Calculated properties

[PET-OMat-S (machine-learned potential)] rhombohedral Sc3InSe6 (space group R3): bulk modulus B0 = 62 GPa
[mTASK] trigonal Sr3Pb3N2Bi2 (space group P-3m1), superlattice, 2/2 stacking (remark: doubtful: the gap is so narrow that the bands may be inverted): me* = 0.08 m0
[WC] hexagonal LaCo (space group P6_3/mmc) (remark: doubtful): magnetization M = 0.27 Bohr magnetons per atom
[r²SCAN] monoclinic InGa3PNAs2 (space group Pm), superlattice, 2/2 stacking: mean nearest-neighbour (NN) distance of phosphorus for a coordination number of 4 = 2.379 Å, mean nearest-neighbour (NN) distance of nitrogen for a coordination number of 4 = 2.101 Å
[PET-OMat-S (machine-learned potential)] monoclinic Sc2MnFeCoAl (space group P2_1/m), superlattice, 1/1 stacking: bulk modulus B0 = 84 GPa
[PBEsol] monoclinic LiSeAsS (space group Pm): ΔEf = -0.62 eV atom⁻¹
[r²SCAN+SOC] orthorhombic VMoGe4 (space group Cmme), superlattice, 2/2 stacking: density of states within about 0.4 eV of the Fermi energy = 0.353 states/eV per atom
[MACE-MPA-0 (machine-learned potential)] cubic HfPdNiGa (space group F-43m): mean atomic volume = 15.4 Å^3/atom